{"formula": "Cu(IO₃)₂", "sg": "P2₁/m", "observed": "Cu(IO3)2 (monoclinic): density 5.241 g/cm³ (288 K)", "xc": "r²SCAN+rVV10", "mass density [g/cc]": 5.43, "E_compound − E_competing phases [meV atom⁻¹]": -56, "cohesive energy [eV/atom]": 3.14}